crystal	system	method	remark	result
attack of H₃PO₄ on Si(OH)₃-OSn(OH)₃ (a cluster representing tin silicate) that breaks the Si–O bond in water	3 further explicit waters, etchant at 1 mol/L, associative path	ωB97M-V/SMD//B3LYP-D4	this method missed its lab check; includes the metal's uptake of water; the metal may hold too few waters; forms with a further bridge, which can be much lower, were left out	ΔG(INT4) vs. separated reactants (adduct, 25 °C) 7.3 kJ/mol; ΔG of the product complex vs. separated reactants (25 °C) -34.8 kJ/mol
the aqueous cleavage of the Si-O bond of SiF3-OSi(OH)3 (a cluster model of SiO2) by H2PO4⁻	3 further explicit waters, etchant at 1 mol/L, associative path	ωB97M-V/SMD//B3LYP-D4	this method missed its lab check	ΔG(INT4) vs. separated reactants (adduct, 25 °C) -7.9 kJ/mol; G_rel of the 5th TS (Si-O bond scission, T = 25 °C, referenced to separated reactants) 4.6 kJ/mol; ΔG of the product complex vs. separated reactants (25 °C) -20.2 kJ/mol
Si-N cleavage reaction in silicon nitride wet etching by aqueous HF₂⁻ (model cluster Si(NHSiH₃)(NH₂)₂-NHSiH₃)	3 further explicit waters, etchant at 1 mol/L, associative path	PBE0-D3(BJ)/SMD//B3LYP-D4	this method missed its lab check	ΔG(INT4) vs. separated reactants (adduct, 25 °C) 14.2 kJ/mol; G_rel of the 5th intermediate (adduct, T = 25 °C, referenced to separated reactants) 13.5 kJ/mol; G(TS4) − G(separated reactants) for Si-N cleavage at 25 °C 19.5 kJ/mol; ΔG of the product complex vs. separated reactants (25 °C) -26.8 kJ/mol
Si–O bond cleavage in SiF₃-OAs(OH)₂ (a cluster model of As-doped oxide) by aqueous HF	3 further explicit waters, etchant at 1 mol/L, associative path	PBE0-D3(BJ)/SMD//B3LYP-D4	this method missed its lab check; a structure keeps a stray imaginary mode	ΔG(INT4) vs. separated reactants (adduct, 25 °C) 15.2 kJ/mol
aqueous SiF₃-SnH₃ + OH⁻ reaction (Si–Sn cleavage, SiGeSn cluster model)	3 further explicit waters, etchant at 1 mol/L, associative path	LC-ωPBE-D3(BJ)/SMD//B3LYP-D4	this method missed its lab check	Gibbs energy of the fourth intermediate relative to the separated reactants (with the bond broken and a new group on the center, 25 °C) -42.5 kJ/mol; Gibbs energy change from the isolated reactants to the fifth transition state (H transfer) at 25 °C -48.5 kJ/mol; ΔG of the product complex vs. separated reactants (25 °C) -156.4 kJ/mol
aqueous reaction Si(NH₂)₃-NHSi(OH)₃ + HF + H₃O⁺ (Si–N cleavage, silicon nitride cluster model)	3 further explicit waters, etchant at 1 mol/L, its parts already together, associative path	r2SCAN-D4/SMD//B3LYP-D4	this method missed its lab check	ΔG(INT4) vs. separated reactants (adduct, 25 °C) -157.3 kJ/mol; Gibbs energy at 25 °C of transition state 5 (2 hydrogen transfers) with respect to the infinitely separated reactants -95.5 kJ/mol; G_rel of the 5th intermediate (adduct, T = 25 °C, referenced to separated reactants) -130.2 kJ/mol; Gibbs energy of the sixth transition state relative to the separated reactants (2 H transfers, 25 °C) -122.6 kJ/mol; G(Int6, adduct) − G(separated reactants) at 25 °C -153.5 kJ/mol; Gibbs free energy of intermediate 7 (adduct) relative to the separated reactants at 25 °C -142.8 kJ/mol
aqueous Ge-O scission with HCl as the etching species (GeF₃-OGe(OH)₃ cluster for GeO₂)	3 further explicit waters, etchant at 1 mol/L, its parts already together, associative path	ωB97M-V/SMD//B3LYP-D4	this method missed its lab check	ΔG(INT4) vs. separated reactants (adduct, 25 °C) -31.7 kJ/mol; G_rel of the 5th TS (Ge-O bond scission, T = 25 °C, referenced to separated reactants) -19.0 kJ/mol; ΔG of the product complex vs. separated reactants (25 °C) -29.2 kJ/mol
Si-N cleavage reaction in silicon nitride wet etching by aqueous OH⁻ (model cluster Si(NH₂)₂F-NH₂)	3 further explicit waters, etchant at 1 mol/L, associative path	ωB97M-V/C-PCM//B3LYP-D4	this method missed its lab check	ΔG(INT4) vs. separated reactants (adduct, 25 °C) 1.8 kJ/mol; ΔG of the product complex vs. separated reactants (25 °C) -37.0 kJ/mol
aqueous hydrolysis of the Si-N bond of SiF₃-N(SiH₃)₂ (Si3N4 cluster model) assisted by ethylenediamine (EDA)	3 further explicit waters, etchant at 1 mol/L, associative path	ωB97M-V/SMD//B3LYP-D4	this method missed its lab check	ΔG(INT4) vs. separated reactants (adduct, 25 °C) -37.0 kJ/mol; G_rel of the 5th TS (Si-N bond scission, T = 25 °C, referenced to separated reactants) -34.0 kJ/mol; ΔG of the product complex vs. separated reactants (25 °C) -81.3 kJ/mol
the aqueous cleavage of the Si-N bond of SiF3-N(SiH3)2 (a cluster model of silicon nitride) by H2SO4	3 further explicit waters, etchant at 1 mol/L, its parts already together, associative path	ωB97M-V/SMD//B3LYP-D4	this method missed its lab check	ΔG(INT4) vs. separated reactants (adduct, 25 °C) 20.6 kJ/mol; G_rel of the 5th TS (Si-N bond scission, T = 25 °C, referenced to separated reactants) 31.6 kJ/mol; ΔG of the product complex vs. separated reactants (25 °C) -6.5 kJ/mol